MACE-MPA-0 (machine-learned potential) predicts that MgCd2ZnO4 [No. 65] (remark: doubtful: the cell and its end members may not have kept one structure) has an energy of mixing from Cd3ZnO4 and Mg3ZnO4 in the Cmmm structure of 82.61 meV/atom.